crystal  case  functional  remark  result
non-crystalline La2Hf2O7  reaction La-O + NH3 → La-NH2 + H-O of one molecule with one La-O bond, single La–O bond (2.41 Å) chosen for low TS and product energies, attacked La with 6 O neighbours, leaving O with 1 Hf and 2 La neighbours at angles of 86° and 117° to the bond  PBE0-D3(BJ) on r²SCAN+rVV10 geometries  a learned potential made the glass  computed gamma-point energy gap of the simulation cell before exposure to the molecule 6.05 eV; computed band gap Eg of the simulation cell (Γ point, pre-reactive complex) 6.11 eV; computed E_LUMO − E_HOMO at Γ for the TS cell 6.16 eV; computed HOMO–LUMO gap of the product cell at Γ 6.18 eV
non-crystalline La2Si2O7  reaction La-O + HBr → La-Br + H-O of one molecule with one La-O bond, one site picked for a low TS, d(La–O) = 2.41 Å, CN(attacked La) = 7 O, CN(leaving O) = 1 Si + 2 La, angles to the bond at O = 97°, 121°  PBE0-D3(BJ) on r²SCAN+rVV10 geometries  a learned potential made the glass; the molecule falls apart with no barrier; the attacked bond doesn't fully break  computed HOMO–LUMO gap of the product cell at Γ 6.63 eV